Li4Pt3Si [R32], Bi substituting for Si, 1 in 4 | MS0 | DOS within ~0.4 eV of E<sub>F</sub>: 0.261 states/eV per atom
ordered In<sub>0.75</sub>Ga<sub>0.25</sub>P [Pmm2], In<sub>Ga</sub><sup>0</sup> defect, 32-atom cell, chemical potentials of the pure elements | DFT (PBEsol) | energy of formation: 0.34 eV
SrHfO<sub>3</sub> [R-3c], V<sub>Hf</sub><sup>0</sup> defect, 30-atom supercell | MGGAC | total spin moment m<sub>s</sub> of the cell: 3.966 μ_B
Cd4Zn2Se3Te3 [P3m1], Hg substituting for Cd (site 4 of 4), 1 in 12 | r2SCAN meta-GGA | a: 4.375 angstrom | cell length c: 21.60 angstrom | average nearest-neighbor distance at the 4-coordinate dopant site: 2.732 angstrom | per-atom volume change ΔV/V<sub>0</sub>: 0.118 %
CaIr<sub>2</sub>Ge<sub>2</sub> [I4/mmm], Fe<sub>Ir</sub> defect, 1 of 10 replaced | r2SCAN meta-GGA | a: 4.152 angstrom | cell length c: 10.31 angstrom | average nearest-neighbor distance at the 4-coordinate dopant site: 2.342 angstrom | per-atom volume change ΔV/V<sub>0</sub>: -0.865 %
TaPt2Se3Te3 [Cm], (010) surface, 3.8 Å film | HSE06 hybrid DFT | DOS within ~0.2 eV of E<sub>F</sub>: 0.544 states/eV per atom
Sr<sub>4</sub>Bi<sub>2</sub>Sb [I-42d], Ga<sub>Sb</sub> defect, 1 of 4 replaced | HSE06 hybrid DFT | substitution energy: 0.91 eV
Sn<sub>2</sub>TeSe<sub>6</sub>, isolated sheet | HLE17 | electron affinity χ: 6.23 eV
PdAu<sub>4</sub>In [C2/m], V<sub>In</sub><sup>0</sup> defect, 36-atom cell, chemical potentials of the pure elements | HSE06 hybrid DFT (remark: doubtful: it includes the strain energy of another functional's geometry) | energy of formation: 1.50 eV
Hf<sub>2</sub>TiGe<sub>2</sub> [P4/mbm] | optB88-vdW | volume: 18.3 Å3/atom
Pd<sub>2</sub>AuAl [P4/mmm], Cu<sub>Pd</sub> defect, 1 of 16 replaced | HSE06 hybrid DFT (remark: doubtful: it includes the strain energy of another functional's geometry) | substitution energy: 1.14 eV
SrPdSi<sub>3</sub> [I4mm], (100)-oriented surface, 8.5 Å slab | r2SCAN meta-GGA | surface formation energy: 0.87 J/m^2